formula & case & theory & remark & ionisation potential referenced to the higher of the two faces' vacuum levels [eV] & ionisation potential referenced to the lower of the two faces' vacuum levels [eV] & EA (higher-vacuum-level surface) [eV] & electron affinity (E_vac − EC), lower-E_vac surface [eV] & computed band-gap energy (counting any surface states) [eV] \\
\hline
nonpolar o-phase (Pbcn) Hf0.5Zr0.5O2 (111) film with 5 layers of metal ions and vacuum on both sides & 2 O replaced (2 F for each) per 48 Å² surface cell per side, layer-by-layer Hf/Zr ordering, indices of the 4.9 × 5.7 × 5.2 Å bulk cell & one-shot HSE06 on r²SCAN+rVV10 orbitals and geometries & not checked against measurements; the k-mesh can miss a band edge & 9.78 & 9.71 & 3.50 & 3.43 & 6.3 \\